Simulation summary

| crystal | space group | method | remark | formation energy [eV/atom] | experiment |
|---|---|---|---|---|---|
| AuGaSSe | I2$_{1}$2$_{1}$2$_{1}$, no. 24 | SevenNet-0 (machine-learned potential) | doubtful: it relaxed to a cell whose proportions differ from the given one's by over 8% | -0.35 | - |
| Li6SbAsO8 | P2 | DFT-PBE | doubtful: it includes the strain energy of another functional's geometry | -1.79 | - |
| RuAl | P2$_{1}$3, no. 198 | DFT-PBEsol | - | -0.45 | RuAl (Pm-3m): formation enthalpy = -120 kJ/mol |
| wurtzite BeSe | P6$_{3}$mc, no. 186 | PBE+D3 | - | -0.71 | - |